DFT results

Crystal, Space group, Theory, Cell volume per atom [Å3/atom]
LaYO2, "R-3m, #166", GGA-PBEsol, 20.3
Zr20PbBiSb12N2, "P31m, #157", r²SCAN, 21.6